Calculated properties

* hydrogen-terminated Si(110) surface, reaction Ge2H6(g) + H* → GeH3* + GeH4(g) (exchange with a surface group; the molecule's Ge atom gives one of its own H atoms to the leaving group, and takes the surface's) at a surface Si atom, periodic surface cell, 1.25 nm²: transition-state theory on HSE06-D3(BJ)//r2SCAN+rVV10 (remark: not checked against measurements; a lower path may exist) log10 of the rate constant of crossing the barrier in s⁻¹ (from the adsorbed state, 800 °C) 6.2, log10 of the rate constant of crossing the barrier in s⁻¹ (from the adsorbed state, 1000 °C) 7.3
* clean Si0.5Ge0.5(001)-2×1, strained to the lattice of Si (−2.0%), reaction SiH3CH3(g) → SiH2CH3* + H* (dissociative adsorption) at the two atoms of one dimer (bare Ge and bare Ge), 2.36 nm² cell: transition-state theory on HSE06-D3(BJ)//r2SCAN+rVV10 (remark: r2SCAN+rVV10 missed its lab check on barriers; one random arrangement of the alloy) log10 of the rate constant of crossing the barrier in s⁻¹ (from the adsorbed state, 800 °C) 9.6, log10 of the rate constant of crossing the barrier in s⁻¹ (from the adsorbed state, 1000 °C) 10.1
* amorphous SiO₂ with a surface Si-CH₃ density of 4.1 nm⁻², etch step (*O)2Si(CH3)2 + HF(g) + NH3(g) → (*O)2SiF(CH3) + CH4(g) + NH3(g) (HF replacing CH3, with NH3 as the proton's relay), Si site with initial bond lengths Si-O 1.64, 1.65 Å and Si-C 1.84, 1.85 Å, breaking the 1.84 Å bond, 1.45 nm² cell: transition-state theory on RPBE//r2SCAN+rVV10 (remark: r2SCAN+rVV10 missed its lab check on barriers; a higher saddle may lie on the way; may include the release of crowding strain; one patch of a glass that a learned potential made; one site of one small amorphous model) log10 of the rate constant of crossing the barrier in s⁻¹ (from the adsorbed state, 25 °C) -17.0, log10 of the rate constant of crossing the barrier in s⁻¹ (from the adsorbed state, 250 °C) -5.0, log10 of the rate constant of crossing the barrier in s⁻¹ (from the adsorbed state, 600 °C) 1.3